LAK on r²SCAN geometries predicts that an O atom (bonded to 1 Ga and 2 Zn; 3.74 Å from the defect) at an O vacancy holding one H (charge +1; as H on metal; the missing O was bonded to 3 In; nearest metals In at 1.9 Å, In at 2.1 Å, In at 2.1 Å, Zn at 3.2 Å and Zn at 3.4 Å) in underdense amorphous InGaZnO4 of density 4.75 g/cm³ (remark: such values missed their lab check; a learned potential made the glass) has a ¹⁷O quadrupolar coupling constant C_Q of 4.30 MHz.